Compound, Space group, Case, Functional, Remark, Result
La2CrRu3P4, P-4m2, -, WC, -, volume 16.6 Å³/atom
C7H4BrNS, P21, -, optB88-vdW, doubtful, hole mass (harmonic mean over directions) 5.352 m_e
Ti2PtAl3, P63/mmc, -, HSE06, -, density of states within about 0.4 eV of the Fermi level 0.329 states/eV per atom; spin polarisation near the Fermi level -9.90 %; largest spin moment on one atom 0.857 μB
Ta5Fe, Cmmm, -, PBEsol, -, density of states within about 0.2 eV of the Fermi level 0.878 states/eV per atom; spin polarisation near the Fermi level 1.73 %; largest spin moment on one atom 0.374 μB
NaCuIn2Se4, Aem2, -, Hartree-Fock, doubtful: it includes the strain energy of another functional's geometry, energy relative to the I-42m order 40.91 meV/atom
Bi2TeO6, Cmce, -3% biaxial strain in the (100) plane, HSE06, -, theoretical band gap 2.89 eV
arsenic trifluoride, P63/mmc, -, LDA, -, volume 10.0 Å³/atom
B3AlSb4, Amm2, -, PET-OMat-S (machine-learned potential), -, lowest optical phonon at the zone centre (negative if imaginary) 51.92 cm⁻¹
LaBiS, P4/nmm, -, r²SCAN, -, refractive index at 193 nm 1.919; extinction coefficient at 193 nm 2.175
CdPbAs2, Ama2, on the lattice of CdSnAs2, PBEsol, -, density of states within about 0.4 eV of the Fermi level 0.182 states/eV per atom
Hf4TiCr, Amm2, -, PET-OMat-S (machine-learned potential), without LO-TO splitting, top optical phonon 213 cm-1
BaSrLaTaO6, Cm, "+3% uniaxial strain along [001], other dimensions held", HSE06, -, mean electron mass 0.81 m_e
Nb2WSi3C6, P3m1, +2% uniaxial strain along [1-100], r²SCAN, -, volume 12.1 Å³/atom
Y2TeS, P63/mmc, -, LDA, -, bulk modulus 91 GPa
NiAs-type AlAs, P63/mmc, "+2% biaxial strain in the (0001) plane, other dimensions held", AM05, -, "density of states within about 0.2 eV of the Fermi level 0.199 states/eV per atom; mean Fermi velocity 7.043 10⁵ m/s; energy relative to the unstrained cell 8.104 meV/atom; mean in-plane stress, positive in tension 3.620 GPa"
CaZnPH, R-3m, -, AM05, doubtful: it includes the strain energy of another functional's geometry, energy of formation -0.69 eV/atom
Zr2TiZn3, P4/mmm, -, HSE06, -, volume 17.4 Å³/atom
Ba2CoCuN, P4/mmm, -, PBEsol, without LO-TO splitting, top optical phonon 829 cm-1
In3Al4AsBi6, R3m, -, PBEsol, -, volume 33.1 Å³/atom
CFN, I4mm, -, rVV10, without LO-TO splitting, top optical phonon 2271 cm-1
C14H4Cl6N4, P-1, -, rVV10, -, volume 13.5 Å³/atom
Ba2SrY3Ag3Sn3, Imm2, +1% biaxial strain in the (100) plane, HSE06, -, volume 30.1 Å³/atom
VSiC2, R3m, -, PBEsol, -, energy of formation 0.09 eV/atom
Fe2Co3Pt, P-3m1, +2.4% uniaxial strain along [0001], PET-OMat-S (machine-learned potential), -, "energy relative to the unstrained cell 6.512 meV/atom; uniaxial stress, positive in tension 6.844 GPa"
CaPdSn2, Cmcm, -, r²SCAN, -, density of states within about 0.2 eV of the Fermi level 0.325 states/eV per atom
orthorhombic potassium niobate, -, -, vdW-DF2, doubtful, hole mass (harmonic mean over directions) 1.721 m_e
Co3CuAl4, P3m1, -, r2SCAN+rVV10, -, lattice constant a 2.678 Å; lattice constant c 16.62 Å; density 5.604 g/cm³; mean distance to the nearest neighbour 2.501 Å
HfWO4, I41md, -, HSE06, doubtful, theoretical smallest direct gap 0.499 eV
Zn4MnSe4Te, I-4, -, PBEsol0, -, largest spin moment on one atom 4.474 μB
RbPH, P1, on the lattice of CsPH, HSE06, -, bulk modulus 5 GPa
platinum(II) sulfide, P42/mmc, -0.75% biaxial strain in the (001) plane, r²SCAN, -, strain normal to the (001) plane 0.601 %
IrNiSi, P4/nmm, -, HSE06, -, density of states within about 0.2 eV of the Fermi level 0.564 states/eV per atom